Calculated properties

[ωB97M-V//ωB97X-D3(BJ)] Ga(CH2)(CH3)2 + NH3 abstraction channel of the gas-phase Ga(CH3)3 + NH2 reaction (remark: this method missed its lab check on activation energies): activation enthalpy at 298 K (from separated reactants, doublet path) = 14.6 kJ/mol
[r2SCAN+rVV10] Se2W in P63/mmc, hexagonal, 2H phase, sheared along [2-1-10] on (0001), remaining stresses zero (remark: not checked against measurements): engineering shear strain at the peak stress = 7.0 %
[PW6B95-D3(BJ)//ωB97X-D3(BJ)] reactant complex of the gas-phase ligand exchange Al(CH3CH(CH3)O)(CH3)2 + SiCl(CH3)3 → Al(CH3)2Cl + Si(CH3)3(OCH(CH3)2), singlet spin state (remark: not checked against measurements): enthalpy at 298 K relative to the separated reactants = -41.1 kJ/mol
[transition-state theory on r2SCAN+rVV10] single indium adatom at an A-type step, with its square microfacet, on Re(0001) (remark: this method missed its lab check on barriers; the prefactor is assumed, and may be tenfold off): rate per path of descending the step by exchange (25 °C) = 3.2 s⁻¹, rate per path of descending the step by exchange (100 °C) = 670 s⁻¹, rate per path of descending the step by exchange (250 °C) = 300000 s⁻¹, rate per path of descending the step by exchange (400 °C) = 8.7e+06 s⁻¹
[HSE06] an O vacancy with added N near the interface of amorphous HfO2 on amorphous Al2O3, 0.1 Å into the amorphous Al2O3 from interface 1 (remark: one site in one model; the glass itself may hold the carrier; the defect moves or rebonds away from this site; a nearby site is lower; a lower state of another sort isn't counted; includes a wider rearrangement of the stack; an unsure charge correction; its depth differs with its charge; this method missed its lab check): transition level above valence band of amorphous HfO2 (+5/+4) = 0.54 eV
[r²SCAN] zircon-type HfO4Si, Ti_i center (remark: the spin is unsure; a lower state may be missing): unpaired electrons (charge +4) = 0.0, unpaired electrons (charge +3) = 1, unpaired electrons (charge +2) = 2, unpaired electrons (charge -1) = 1, unpaired electrons (charge -2) = 2, local moment on the Ti atom (charge +3, in its PAW sphere) = 0.75 μB
[RPBE//rev-vdW-DF2] SiH3/CH2CHCH2-covered δ-Ni2Si(100) (b < a < c, Ni-terminated, 2.9 CH2CHCH2/nm²), lateral cell area: 1.05 nm² (remark: the same calculation in rev-vdW-DF2 missed its lab check on clean surfaces; the layer rearranges into a higher form than its reference, and a lower one may exist): formation energy (against SiH4(g) and H2(g)) = -0.36 eV, change in adsorption energy from the clean surface (positive if weaker) = 0.94 eV
[HSE06] theta-Al2O3, (Ga_Al + V_O) complex, most stable configuration of each charge state (remark: not checked against measurements): relaxation volume (charge -1, Fermi level at the valence band top) = 2.8 Å³, relaxation volume (charge -1, Fermi level at the conduction band bottom) = -4.5 Å³
[harmonic transition-state theory on rev-vdW-DF2] *CH3CH(CH3)OH → *CH3CH(CH2)OH + *H on CH2CHCHCH2*-precovered Mo(110), 1.8 CH2CHCHCH2* nm⁻², lateral cell area: 1.12 nm² (remark: this method missed its lab check on clean surfaces' barriers; the layer has a lower arrangement that the search missed; any barrier to entering the layer is left out; may be too fast, as any rise to the separated fragments isn't counted): log10 of the reaction probability per collision from the gas (300 °C, if the layer doesn't block it) = -2.1
[dielectric-dependent r2SCAN hybrid on r2SCAN geometries] C in Fd-3m, cubic, H on an interstitial site at the Shockley partial with a 90° angle between Burgers vector and dislocation line, Burgers vector 1/6⟨112⟩, line along ⟨110⟩, glide plane (111), core structure: glide set, with the double-period reconstruction, one defect per 10.1 Å of line (remark: the same calculation in r2SCAN missed its lab check in Si): binding energy to the dislocation (positive if they attract, charge 0) = 2.97 eV
[GGA-PBEsol] amorphous InGaZnO4 with 6.9 OH per nm², band of the bend of OH bonded to Ga (the higher in wavenumber of 2 such; one mode per cell) at the reacting site before the step O-H* + MoO2Cl2 → O-MoO2Cl* + HCl, 1.2 nm² cell (remark: such values missed their lab check in r2SCAN+rVV10; one small patch, and a learned potential made the glass): harmonic wavenumber = 1018 cm-1
[r²SCAN] amorphous indium gallium zinc oxide with an atomic ratio of In:Ga:Zn = 3:1:2, O atom (bonded to 3 In and 1 Ga; 2.69 Å from the defect) at an O vacancy with one H 2.1 Å away (charge -1; as H on metal; the missing O was bonded to 3 In; the metals nearest to the vacant site are In at 1.8 Å, In at 2.1 Å, In at 2.5 Å, In at 3.7 Å and In at 3.7 Å) (remark: not checked against measurements; a learned potential made the glass; the structure isn't a minimum in HSE06; it may ionize in a larger cell; metals trap two of the electrons, and in HSE06 such forms are almost never as stable as charge +1; without the cell's charged background, about 0.2 eV higher per unit of positive charge; with the core hole its sign may differ): initial-state O 1s binding-energy shift (relative to its element's mean in the defect-free film) = -0.36 eV, initial-state O 1s binding-energy shift (relative to the same atom without the defect) = -0.16 eV